Task: estimate the PBE0-D3(BJ)/SMD//B3LYP-D4 result for the aqueous reaction HfF3-OSi(OH)3 + F⁻ (Hf–O cleavage, Hf silicate cluster model) (3 additional explicit water molecules, 1 M etchant, pathway in which the metal first binds the incoming group) (remark: this method missed its lab check; includes the metal's uptake of water; the metal may hold too few waters; forms with a further bridge, which can be much lower, were left out).
Answer: TS3 free energy vs. free reactants (Hf-O bond rupture, 25 °C) -50.9 kJ/mol

Q: What does r2SCAN-D4/SMD//B3LYP-D4 give for HF-mediated Si–O bond scission in the SiO2 model cluster Si(OH)F2-OSiH3 in water (no further explicit solvent waters, etchant at 1 M, associative pathway) (remark: this method missed its lab check; in ωB97M-V/SMD it lies below a neighboring minimum, so is no barrier from that side)?
A: The TS3 free energy vs. free reactants (Si-O bond rupture, 25 °C) is 11.8 kJ/mol.

Task: estimate the r2SCAN-D4/SMD//B3LYP-D4 result for HF-mediated Si–Ge bond scission in the SiGe model cluster Si(GeH3)(OH)F-GeH3 in water (associative attack at 1 molar etchant, with 3 more water molecules included explicitly) (remark: this method missed its lab check; in ωB97M-V/SMD it lies below a neighboring minimum, so is no barrier from that side).
Answer: ΔG(separated reactants → TS3) at 25 °C with 2 H transfers in TS3 25.0 kJ/mol

Task: estimate the ωB97M-V/SMD//B3LYP-D4 result for scission of the Hf–O linkage in Hf(OH)3–OZr(OH)3 (cluster representing doped or mixed HfO2) by H2O2 in water, with no O–O cleavage of the etchant (3 additional explicit water molecules, 1 M etchant, pathway in which the metal first binds the incoming group) (remark: this method missed its lab check; in ωB97M-V/SMD it lies below a neighboring minimum, so is no barrier from that side; includes the metal's uptake of water; the metal may hold too few waters; forms with a further bridge, which can be much lower, were left out).
Answer: relative Gibbs energy of the third transition state (hydrogen transfer, 25 °C, separated reactants = 0) -115.5 kJ/mol